Simulation summary

* monoclinic Ba3Al2HfO8 in Cm: GGA-PBEsol average electron effective mass 0.54 m_0
* InAlO3 in R-3c: DFT-LDA average electron effective mass 0.30 m_0
* Cd3H4O5 in P-3m1: DFT-LDA average electron effective mass 0.25 m_0
* monoclinic ordered Hf0.5Zr0.5O2 in P2_1/m, -1% biaxial strain in the (010) plane: WC (remark: doubtful: the differences between the cells may be largely numerical noise or rounding) average electron effective mass 0.81 m_0
* MgSnAl4O8 in C2/m: GGA-PBEsol average electron effective mass 0.64 m_0
* GeSi3O8 in C2/m, +2% biaxial strain in the (100) plane, other dimensions held: GGA-PBEsol average electron effective mass 0.39 m_0
* C in Fd-3m, at 6 GPa: GGA-PBE average electron effective mass 0.40 m_0 [lab value: C (diamond, Fd-3m) at ambient pressure: electron mass = 0.386 m_e (single crystal, conductivity, time-resolved cyclotron resonance)]
* orthorhombic GeSi2O6 in C222: GGA-PBEsol (remark: doubtful: the differences between the cells may be largely numerical noise or rounding) average electron effective mass 0.54 m_0